Computed values

crystal & symmetry & case & theory & remark & result \\
\hline
a-SiO2 slab with 4.1 surface OH per nm² & - & tetrakis(dimethylamido)hafnium adsorbed on a full inhibitor layer of butanoic acid (bound by nPrCOOH + OH* → C4H7O2* + H2O; 3.4 per nm²), less one molecule per cell,, 1.45 nm² periodic slab, gas held at 10 Pa & transition-state theory on rev-vdW-DF2//r2SCAN+rVV10 & not checked against measurements; one patch of a glass that a learned potential made; the slab has a lower form; with estimated vibrations & log₁₀ of the equilibrium fractional surface coverage of the undissociated molecule at 250 °C, reactions excluded -11.4 \\
gas-phase dissociation Mo(O)MeCl → MoMeCl + O & - & - & CCSD(T)//ωB97X-D3(BJ) & not checked against measurements; some of this molecule's thresholds have a large triples correction & dissociation energy at 0 K 6.81 eV \\
w-AlN & - & point defect Cd_Al, q = -1, w/o free-carrier scattering, directional avg. & r2SCAN + T-matrix and Boltzmann transport & this method missed its lab check on dopants that give free carriers; the defect's scattering is probably a little low & concentration of defects at which the phonon thermal conductivity at room temperature falls by 10% 2.2e+18 per cm³; concentration of defects at which the phonon thermal conductivity at room temperature falls by 50% 5.2e+19 per cm³ \\
gaseous (CH3)2CNHNH2 & - & - & ωB97M-V//ωB97X-D3(BJ) & not checked against measurements & ionization energy (adiabatic) 5.05 eV \\
reaction of adsorbed Ta(CH3CH(CH2)CH3)I4 with adsorbed H to give adsorbed TaI4 and CH3CH(CH3)CH3 on Al-terminated Al3Ta(110) & - & - & RPBE//rev-vdW-DF2 & this method puts whole depositions too far uphill & ΔrE for separately adsorbed species -2.18 eV \\
gas-phase ion-pair formation e⁻ + Si(nPr)(OMe)3 → Si(OMe)3⁻ + nPr⁺ (rearranged) + e⁻ & - & - & B2GP-PLYP-D3(BJ)//ωB97X-D3(BJ) & not checked against measurements & reaction threshold energy from thermochemistry at 0 K 9.81 eV \\
N1 Ti2 & No. 136 & nickel diffusing by the vacancy mechanism, substituting for Ti, as a complex with a vacant Ti site & DFT (r2SCAN) & not checked against measurements & vacancy–solute binding energy, positive for attraction 0.54 eV \\
Sr3In11 & Immm & r2SCAN structure, axes a < b < c & r2SCAN + spin-orbit coupling & - & ballistic conductance per unit area across the (111) plane 0.354 ×10¹⁵ S/m² \\
dissociative ionization of gaseous RuI4 into RuI3 + I⁺ + 2 e⁻ by electron impact & - & - & ωB97M-V//ωB97X-D3(BJ) & not checked against measurements; includes a large, rough spin-orbit shift & reaction threshold energy from thermochemistry at 0 K 11.81 eV \\
a-Si3N4 surface bearing 4.3 NH2 groups and 4.3 NH groups per nm² & - & bis(cyclopentadienyl)dimethylhafnium adsorbed on a full inhibitor layer of acetic acid (bound by AcOH + NH2* → C2H3O2* + NH3; 4.3 per nm²), less one molecule per cell,, 1.16 nm² periodic slab, gas held at 10 Pa & transition-state theory on r2SCAN+rVV10 & not checked against measurements; one patch of a glass that a learned potential made; the slab has a lower form; with estimated vibrations & log₁₀ of the equilibrium fractional surface coverage of the undissociated molecule at 250 °C, reactions excluded -5.8 \\
gaseous Y(MeCp)2 & - & name: bis(methylcyclopentadienyl)yttrium & B2GP-PLYP-D3(BJ)//ωB97X-D3(BJ) & not checked against measurements & vertical ionization energy 4.61 eV; ionization energy (adiabatic) 4.59 eV; vertical first electron affinity 0.17 eV; EA_ad 0.29 eV; vertical detachment energy of the anion 0.29 eV \\
a free-standing (111) film of 5 cation layers cut from polar orthorhombic (Pca21) Hf0.5Zr0.5O2 & - & polar axis c, Hf and Zr in alternate planes, with 2 × (OH⁻ added on the positive face and H⁺ added on the negative face) per 45 Å² cell & one-shot HSE06 on r2SCAN+rVV10 orbitals and geometries & not checked against measurements & E_rel of the parent crystal (reference: bulk monoclinic P21/c) 66.1 meV per cation \\
gas-phase protolysis Ir(EtCp)(cod) + HCOOH → Ir(HCOO)(cod) + EtCpH & - & EtCpH: 1-ethylcyclopentadiene, cod: 1,5-cyclooctadiene & ωB97X-D3(BJ) & - & ΔS‡ (298 K, 1 bar, singlet path, vs. separated reactants) -180.5 J/(mol K); ΔE_ZPE (singlet TS minus separated reactants) -10.5 kJ mol⁻¹ \\
gaseous Si(tBu)F2 & - & name: (tert-butyl)difluorosilicon & PBE0-D3(BJ)//ωB97X-D3(BJ) & this method's mean absolute error is over its lab check's limit & EA_ad 1.59 eV \\
reaction Mo(acac)* → Mo(CH3C(O)CHC(CH2)O)* + H* on Mo(111) & - & acac: acetylacetonate & harmonic transition-state theory on optB88-vdW//rev-vdW-DF2 & the same calculation in rev-vdW-DF2 missed its lab check on barriers & base-10 logarithm of the forward reaction rate constant in s⁻¹ at 200 °C 8.4; base-10 logarithm of the forward reaction rate constant in s⁻¹ at 300 °C 9.2; base-10 logarithm of the forward reaction rate constant in s⁻¹ at 400 °C 9.7; log10 of the site-normalized backward rate constant in s⁻¹ at unit coverages, 300 °C 3.3 \\
CO adsorbed on Co(0001) & - & - & RPBE//rev-vdW-DF2 & the same calculation in rev-vdW-DF2 missed its lab check & adsorption energy E_ads (negative = bound) -1.22 eV; energy of formation from CH4(g), H2O(g) and H2(g) 1.49 eV \\
gas-phase reaction [Zn(NCO)2]2 → 2 Zn(NCO)2 & - & - & a collision-limit estimate on CCSD(T)//PBE0-D3(BJ) & not checked against measurements & log10 of an upper bound on the high-pressure rate constant in s⁻¹ at 200 °C 5.1; log10 of an upper bound on the high-pressure rate constant in s⁻¹ at 300 °C 7.5; log10 of an upper bound on the high-pressure rate constant in s⁻¹ at 400 °C 9.2 \\
adsorbate-free Ru (0001) facet & - & C atom (bonded to 2 H, N and C; C-N 1.45 Å, C-C 1.53 Å) of intact adsorbed Hf(NEtMe)4, θ = 0.63 nm⁻² & PBEsol ΔSCF on r2SCAN+rVV10 geometries & not checked against measurements; the hole is probably overscreened in this small cell; a charge-transfer final state, so the main line may lie higher & core-level C 1s binding-energy shift (relative to C bonded to 2 H, N and C in gaseous Hf(NEtMe)4, after adding the adsorbate-free surface's work function) 0.38 eV \\
gas-phase reaction HfCl3(OMe) → HfHCl3 + HCHO & - & - & PBE0-D3(BJ) & - & magnitude of the imaginary vibrational frequency at the first-order saddle point 287 cm⁻¹; C-H distance of the breaking bond at the TS 2.327 Å; Hf-O distance of the breaking bond at the TS 2.299 Å; RTS(Hf-H) for bond formation 1.855 Å \\
the gas-phase dissociative electron attachment e⁻ + CuCl(PF3) → CuCl + PF3⁻ & - & - & PBE0-D3(BJ)//ωB97X-D3(BJ) & not checked against measurements & reaction threshold energy from thermochemistry at 0 K 1.82 eV \\
Si(110) with a monolayer of H (one on each outermost Si atom) & - & etch step (*Si)(*SiH)2SiH + HF(g) + H2O(g) → (*SiH)2SiHF + *SiH + H2O(g) (HF breaking the Si-Si back bond, with H2O as the proton's relay), computational cell spanning 1.25 nm² in the surface plane & r2SCAN+rVV10 & - & ΔZPE for co-adsorption of both molecules prior to reaction 0.14 eV; zero-point energy correction to the reaction energy from separated reactants to separated products 0.03 eV \\
one Sn atom on defect-free freestanding single-layer 1H-MoTe2 & - & - & rev-vdW-DF2 on r2SCAN+rVV10 geometries & the same calculation in r2SCAN+rVV10 missed its lab check; the top is a crossing of two electronic states & relative energy of the permeation transition state (reference: isolated atom) 1.24 eV \\
gas-phase ion-pair formation e⁻ + ReO3(OMe) → ReO3⁻ + OCH3⁺ (rearranged) + e⁻ & - & - & ωB97M-V//ωB97X-D3(BJ) & not checked against measurements & reaction threshold energy from thermochemistry at 0 K 7.63 eV \\
gas-phase FeBr2(CO)4 fragmentation yielding FeBr2(CO)3 and CO & - & - & B2GP-PLYP-D3(BJ)//ωB97X-D3(BJ) & not checked against measurements; a ground state's spin is unsure & dissociation energy at 0 K 1.18 eV \\
the gas-phase ligand exchange AlF3 + SiH3N(CH3)2 → Al(N(CH3)2)F2 + SiH3F & - & - & PBE0-D3(BJ)//ωB97X-D3(BJ) & not checked against measurements & molar reaction enthalpy ΔrH at T = 298 K 1.4 kJ mol⁻¹ \\
zinc-blende SiC & - & point defect Ta_C, μi = μi(pure element) for every species & hybrid DFT (HSE06) & a hybrid suits this metal reservoir poorly; not checked against measurements & defect formation energy at mid-gap 7.97 eV; energetically most favorable charge state, Fermi level halfway between VBM and CBM 1 e; defect formation energy at the valence band maximum (q = +3) 5.24 eV; defect formation energy at the valence band maximum (q = +1) 6.86 eV \\
Ta5Ge3B & P63/mcm & r2SCAN structure & DFT (PBEsol) & - & ballistic conductance per unit area across the (0001) plane 0.560 ×10¹⁵ S/m²; ballistic conductance per unit area across the (10-10) plane 0.415 ×10¹⁵ S/m²; ballistic conductance per unit area across the (11-20) plane 0.419 ×10¹⁵ S/m²; ballistic conductance per unit area across the (10-11) plane 0.501 ×10¹⁵ S/m² \\
amorphous InGaZnO_x (In/Ga/Zn molar ratio 1/1/2) & - & O atom (bonded to 2 In and 1 Zn; to 2 In, 1 Ga and 1 Zn without the defect; 3.82 Å from the defect) at interstitial H (charge -1; as H on metal; nearest metals Zn at 1.5 Å, In at 2.0 Å, In at 3.3 Å, Zn at 3.6 Å and In at 3.7 Å) & HSE06 on r2SCAN geometries & such values missed their lab check; a learned potential made the glass; usually not the lowest form at this charge; includes a lasting rearrangement of the glass & ¹⁷O quadrupole coupling constant (C_Q) 3.91 MHz \\
Ta(CH3)Cl(a) → TaCl(a) + CH3(a) at the Si-terminated TaSi2(10-12) surface & - & - & rev-vdW-DF2 & this method missed its lab check & activation energy (Ea) relative to the adsorbed reactant state 0.51 eV \\
Si–N bond-breaking reaction of SiF3-N(SiH3)2 (a cluster representing silicon nitride) with HF and acetic acid in water & - & 1 M pre-complexed etchant, +3 explicit H2O, associative route & LC-ωPBE-D3(BJ)/SMD//B3LYP-D4 & this method missed its lab check & Gibbs free energy of the reactant complex relative to the separated reactants at 25 °C 30.0 kJ mol⁻¹; Gibbs free energy of the first transition state (Si-F bond formation and H transfer) relative to the separated reactants at 25 °C 29.7 kJ mol⁻¹; relative free energy ΔG of the adduct IM1 at 25 °C (separated reactants taken as zero) -4.7 kJ mol⁻¹; ΔG of TS2 vs. separated reactants (H transfer, 25 °C) 21.6 kJ mol⁻¹; ΔG(IM2) relative to isolated reactants (adduct, T = 25 °C) 3.0 kJ mol⁻¹; Gibbs free energy of TS3 (Si-O bond formation) relative to the separated reactants at 25 °C 13.6 kJ mol⁻¹ \\
amorphous InGaZnO4 (cooled at 3 K/ps) & - & Ga atom (bonded to 5 O; 3.42 Å from the defect) at an O vacancy (charge +2; the missing O was bonded to 3 In and 1 Zn; nearest metals In at 2.2 Å, In at 2.3 Å, In at 2.6 Å, Zn at 2.7 Å and Ga at 3.1 Å) & LAK on r2SCAN geometries & such values missed their lab check; a learned potential made the glass; the sign means little, as η is near 1 & NQCC C_Q for Ga-71 22.1 MHz \\
cleavage of the Ge-N bond by aqueous F⁻ in the Ge(OH)3-NH2 cluster model of an oxidized Ge nitride surface & - & with 3 extra explicit water molecules and 1 M etchant, via an associative route & r2SCAN-D4/SMD//B3LYP-D4 & this method missed its lab check & Gibbs free energy of the third intermediate (adduct) relative to the separated reactants at 25 °C 7.4 kJ mol⁻¹; ΔG(TS4) vs. separated reactants (Ge–N cleavage, 25 °C) 23.8 kJ mol⁻¹; Gibbs energy ΔG of the post-reactive complex relative to the reactants at infinite separation (25 °C) -21.0 kJ mol⁻¹ \\